Calculated properties

| Compound | Symmetry | System | Functional | Remark | Result |
|---|---|---|---|---|---|
| splitting of the silicon model compound SiH₂(SiH₃)-SiH₃ at the Si-Si bond by the OH⁻ anion in water | - | no explicit water beyond the model, etchant concentration 1 mol·L⁻¹, associative mechanism | r2SCAN-D4/SMD//B3LYP-D4 | this method missed its lab check; no saddle was found, so a constrained structure stands in for it; with so few waters the separated reactants lie too high, so the etchant seems too reactive | Gibbs free energy of TS2 (Si–Si bond cleavage) relative to the separated reactants at 25 °C 0.8 kJ mol⁻¹ |
| amorphous Ga-Zn-O with Ga:Zn = 5:1 | - | O atom (bonded to 3 Ga; 2.96 Å from the defect) at an O vacancy holding one H (charge -1; as H on metal; the missing O was bonded to 3 Ga; nearest metals Ga at 1.8 Å, Ga at 1.8 Å, Ga at 1.9 Å, Zn at 3.6 Å and Ga at 3.6 Å) | LAK on r2SCAN geometries | such values missed their lab check; a learned potential made the glass; metals trap two of the electrons | oxygen-17 quadrupolar coupling C_Q 4.97 MHz |
| hydroxylated α-Al2O3(0001), with 15.3 bridging OH per nm² | - | ordered monolayer of the aminosilane C15H36N2Si (O-H* + R-SiMe2(NMe2) → O-SiMe2R* + HNMe2, R = 11-aminoundecyl), 2.04 molecules per nm², 2 per cell | optB88-vdW on rev-vdW-DF2 geometries | this kind of calculation missed its lab check; such changes were mostly too negative | work function shift ΔΦ on coating (vacuum-level step, excluding band bending) 0.09 eV |
| reaction TiF4* → TiF3* + F* on Al-terminated γ-TiAl(110) precovered with 3.7 CH3CH(CH2)CH3 per nm² | - | periodic surface cell of 1.37 square nanometres | rev-vdW-DF2 | this method missed its lab check on clean surfaces' barriers; the surface itself rearranges; may include a further rebuilding of the surface; any barrier to entering the layer is left out | transition-state energy relative to the gas-phase reactant -0.95 eV |
| zinc-blende indium arsenide | - | cobalt-on-indium substitution, charge state -1, 3 unpaired electrons | DFT-r2SCAN | - | off-centre shift of cobalt relative to the lattice site 0.01 Å |
| CdF₂(111) slab | - | reaction Cd* + F* + HBr(g) → CdBr* + HF(g) at a top Cd atom (originally bonded to 7 F), in-plane supercell area: 1.50 nm2 | HSE06-D3(BJ)//r2SCAN+rVV10 | not checked against measurements | reaction energy of the ligand uptake step -1.22 eV |
| bare Pt(111) | - | band of the antisymmetric Ru-O stretch of O bonded to Pt and Ru (one mode per cell) at the reacting site after the step RuO4 → RuO3* + O*, 1.1 nm² cell | DFT-PBEsol | not checked against measurements; the product may have lower forms | infrared intensity per cell for polarization perpendicular to the surface 0.0 km/mol |
| the reaction Hf(HI)(NH)I3* → Hf(NH)I3* + HI* on Hf/N-terminated HfN(100) | - | - | RPBE//rev-vdW-DF2 | freeing the products takes more than this barrier; a reactant or product has no intact minimum | reaction barrier measured from the adsorbed reactant 0.02 eV |
| HfSiO₄ (hafnium silicate) | I4₁/amd, no. 141 | pair made of a phosphorus-on-silicon substitution and a lanthanum-on-hafnium substitution, charge -2, atom: Si with 4 O at 1.67 to 1.71 Å and 1 P at 2.30 Å, 2.3 Å from the defect | HSE06 ΔSCF on r2SCAN geometries | such values missed their lab check; the frozen core may make Si's shifts 10 to 20% too large | binding-energy shift of the Si 2p photoemission peak from its position in the defect-free material -0.79 eV |
| Si₂N₂O layer on the (001) surface of silicon | - | Si atom (bonded to 1 O at 1.60 Å, 2 N at 1.72 to 1.76 Å and 1 Si at 2.59 Å; 1.4 Å from the defect's centre; 1.6 Å into the amorphous Si2N2O from the interface) at an O vacancy (charge 0; 2.8 Å into the amorphous Si2N2O from the interface) in a stack | r2SCAN ΔSCF on HSE06 geometries | atoms' shifts narrowly missed their lab check; one small model of the interface; the frozen core made Si's shifts 12% too large in test molecules | ΔBE (Si 2p, same atom, with defect minus without) -0.53 eV |
| WSi2 | I4/mmm | N migration by the interstitial mechanism | r2SCAN+rVV10 on rescaled r2SCAN geometries | not checked against measurements | diffusion barrier in the (001) plane without zero-point correction 0.93 eV; ZPE-corrected (001) in-plane migration barrier (ZPE from r2SCAN) 0.90 eV |
| gaseous SiI | - | name: iodosilylidyne radical | binary-encounter-Bethe (BEB) theory on G0W0 levels//ωB97X-D3(BJ) | not checked against measurements | σ_ion (total, electron impact, 8 eV) 0.131 Å²; σ_ion (total, electron impact, 10 eV) 0.578 Å²; σ_ion (total, electron impact, 12 eV) 1.80 Å²; σ_ion (total, electron impact, 15 eV) 3.77 Å²; σ_ion (total, electron impact, 20 eV) 6.32 Å²; σ_ion (total, electron impact, 30 eV) 8.94 Å² |
| HfZrO4 | Pc | W on Hf's site next to interstitial H, polar orthorhombic phase, Hf and Zr in alternate (001) planes, charge 0, spin 1/2, about C1 symmetry | r2SCAN on HSE06 geometries | - | summed spin population Σρ(H) -0.01 electrons; summed spin population Σρ(Hf) 0.01 electrons; summed spin population Σρ(O) 0.19 electrons; summed spin population Σρ(W) 0.77 electrons; summed spin population Σρ(Zr) 0.04 electrons |
| ZrO₂, o-phase, Pbca, antipolar | - | polar-phase (101) in-plane lattice, ε_∥ = +2%, this phase in its lowest-energy epitaxial orientation | r2SCAN+rVV10 | not checked against measurements | theoretical energy gap 4.2 eV |
| chd* → cyclo[CH₂CHCHCHCHCH]* + H* on the (110) facet of Mo precovered with 1.7 C₆H₆ per square nanometre | - | 1.75 nm² cell, chd: 1,3-cyclohexadiene | harmonic transition-state theory on r2SCAN+rVV10//rev-vdW-DF2 | the same calculation in rev-vdW-DF2 missed its lab check on clean surfaces' barriers; may be too fast, as any rise to the separated fragments isn't counted | lg(k_fwd/s⁻¹) at 200 °C 10.3; lg(k_fwd/s⁻¹) at 300 °C 10.8; lg(k_fwd/s⁻¹) at 400 °C 11.2 |
| cleavage of adsorbed Si₃H₈ to adsorbed SiH₃SiH₂SiH₂ plus adsorbed H on Ru/Si-terminated CsCl-type RuSi(110) precovered to 2.1 tmm per nm² | - | 0.97 nm² cell, tmm: trimethylenemethane | harmonic transition-state theory on r2SCAN+rVV10//rev-vdW-DF2 | the same calculation in rev-vdW-DF2 missed its lab check on clean surfaces' barriers | log10 of the unblocked reaction probability per gas-surface encounter at 300 °C (no blocking by the layer) 0.0 |